Calculated properties

| Compound | Symmetry | Case | Theory | Remark | Result |
|---|---|---|---|---|---|
| SnGe9 | Cm | Ga substituting for Ge (site 5 of 9), 1 in 27 | PBEsol | doubtful | near-Fermi-level density of states (DOS, window half-width ≈ 0.4 eV) 0.117 states/eV per atom |
| GaInSe2 | R3m, rhombohedral | nanosheet, N = 4 layers | PBE+D3(BJ) | doubtful | ionization potential 5.62 eV |
| MnP-type rhodium monogermanide(001) surface | - | 9.7 Å thin film | PBE | doubtful: it includes the strain energy of another functional's geometry | E_surf 1.60 J/m^2 |
| BiSb5Te9 | P1, triclinic | neutral antimony vacancy (site 5 of 5), supercell size: 30 atoms, reference: pure elements | r²SCAN+D3(BJ) | - | ΔEf 1.74 eV |
| Hf2CN | R-3m, rhombohedral | molybdenum on the hafnium site (next to 3 C and 3 N), biaxially strained by -0.5% in the (0001) plane ({111} in cubic notation), substituted fraction 1/16 | PBEsol | - | ΔE_sub 2.60 eV |
| TiPN3 | Amm2, orthorhombic | - | r2SCAN | - | volume 12.7 A^3/atom |
| ZrMoP2 | P-6m2 | (11-20) surface, 9.9 Å film | PBE | doubtful: it includes the strain energy of another functional's geometry | E_surf 2.03 J/m^2 |
| GaVC2 | R3m | (11-20) surface, 8.2 Å film | LDA | - | electron affinity χ 4.24 eV |